Simulation summary

With r2SCAN+rVV10, we obtain for an unsupported (11-20) nanosheet of 10 cation layers taken from the wurtzite polymorph of ZnO (P6_3mc) (after adsorption of 4 H₂O per 29 Å² on each of the two surfaces) (remark: not checked against measurements) a mean bond length of OH bound to 1 cation (at the surface) of 1.94 Å, a mean Bader charge of OH bound to 1 cation (at the surface) of -0.67 e, a mean bond length of OH bound to 3 cations (at the surface) of 2.01 Å, a mean Bader charge of OH bound to 3 cations (at the surface) of -0.66 e, a mean Bader charge of H2O bound to no cations (at the surface) of 0.00 e and a mean bond length of H2O bound to 1 cation (at the surface) of 2.28 Å. Calculations on a free-standing (111) film of 5 cation layers cut from monoclinic (P21/c) Hf0.5Zr0.5O2 (Hf and Zr in alternate planes, with 1 H2O taken up on each face per 49 Å² cell) with r2SCAN+rVV10 (remark: not checked against measurements; sensitive to the arrangement of H) yield a mean bond length of OH bound to 1 cation (at the face with the lower vacuum level) of 2.04 Å, a mean Bader charge of OH bound to 1 cation (at the face with the lower vacuum level) of -0.66 e, a mean bond length of OH bound to 2 cations (at the face with the lower vacuum level) of 2.12 Å and a mean Bader charge of OH bound to 2 cations (at the face with the lower vacuum level) of -0.67 e.